{"compound": "a-HfO₂ with OH coverage of 6.7 nm⁻²", "system": "Hf atom (in C11H24HfN3; bonded to 3 N and 5 C, and to 2 O of the surface) of reacted HfCp(NMe2)3 (split into C9H17HfN2 (on O) and C2H7N (with H from the slab, with no bond to the surface)), coverage 0.84 per nm²", "method": "PBEsol ΔSCF on r2SCAN+rVV10 geometries", "remark": "not checked against measurements; one small patch, and a learned potential made the glass; other products may be lower; less sure for a transition metal in a compound", "core-level Hf 4f7/2 binding-energy shift (relative to Hf bonded to 3 N and 5 C in gaseous HfCp(NMe2)3) [eV]": -0.57}